Calculations on In2S2Se (C2/c) with PET-OMAD-S (machine-learned potential) (remark: without LO-TO splitting) yield a top zone-centre optical mode of 319 cm^-1. Calculations on Cs2AgAuCl4F2 (Fmmm) with AM05 (remark: doubtful: it includes the strain energy of another functional's geometry) yield a mixing energy relative to Cs$_{2}$AgAuF$_{6}$ and Cs$_{2}$AgAuCl$_{6}$ in the I4/mmm structure of 12.86 meV/atom. With vdW-DF-cx, we obtain for the (110) MoReS$_{2}$Te$_{2}$ surface (No. 44) (5.0 Å film) a vacuum work function of 4.64 eV. With SevenNet-0+D3(BJ) (machine-learned potential), we obtain for SiBiTe$_{3}$ (No. 162) an E$_{form}$ of -0.17 eV per atom. With PET-MAD-S 1.6 (machine-learned potential), we obtain for Ru$_{8}$Si$_{9}$Ge$_{3}$ (No. 5) (remark: doubtful: the cells may differ in a second way, such as a distortion that only some of them made, so their differences needn't come from the stated change) an E$_{form}$ of -0.51 eV per atom. With SevenNet-l3i5 (machine-learned potential), we obtain for $\mathrm{v_{Na}}$[0] (8-fold site) in α-Na$_{3}$AlF$_{6}$ (40-atom cell, from the pure elements) a formation energy E$_{f}$ of 4.99 eV. Calculations on $\mathrm{v_{Cd}}$[0] (site 2 of 2) in Cd$_{2}$Zn$_{5}$S$_{6}$Te (No. 160) (42-atom cell, from the pure elements) with r2SCAN+D3(BJ) yield a formation energy E$_{f}$ of 3.62 eV. With PET-MAD-S 1.6 (machine-learned potential), we obtain for the (100) Cu$_{2}$GeSTe$_{2}$ surface (No. 44) (4.2 Å film) a specific surface energy of 0.28 J/m2. Calculations on the (001) facet of magnesium zirconium antimonide (MgZrSb) (No. 129) (14.7 Å film) with HSE06 hybrid DFT (remark: doubtful) yield a vacuum work function of 3.89 eV. Calculations on Nb substituting for Ti (10-fold site) in Ti2PtNiSi2 (R3m) (1 in 8) with r2SCAN meta-GGA yield a unit-cell edge length a of 4.042 angstrom, a unit cell dimension c of 19.91 angstrom, a mean distance between the dopant and its 10 nearest neighbours of 2.698 angstrom and a change in average atomic volume of 0.624 %. Calculations on the (11$\bar{2}$0) facet of RuRhCoAl intermetallic (No. 156) (6.8 Å film) with HSE06 hybrid DFT (remark: doubtful: it includes the strain energy of another functional's geometry) yield a specific surface energy of 2.08 J/m2. With r2SCAN meta-GGA, we obtain for the (100) surface of ScGeSe (P4/nmm) (7.3 Å film) a specific surface energy of 0.75 J/m2. Calculations on the (001) facet of V$_{11}$Ir intermetallic (No. 71) (12.5 Å film) with r2SCAN meta-GGA yield a calculated bandgap energy of 0.00 eV. With DFT (PBEsol), we obtain for In$_{2}$Ga$_{2}$PAs$_{3}$ (No. 6) a calculated energy separation between the highest filled and lowest empty states of 0.030 eV. Calculations on $\mathrm{Pt_{P}}$[0] in potassium platinum phosphide (K$_{4}$PtP$_{2}$) (No. 166) (28-atom cell) with HISS yield a near-Fermi-level density of states (DOS, window half-width ≈ 0.4 eV) of 0.659 states/eV per atom. Calculations on the (001) surface of CaPtGe (P21/c) (13.9 Å film) with HSE06 hybrid DFT yield a calculated bandgap energy of 0.00 eV.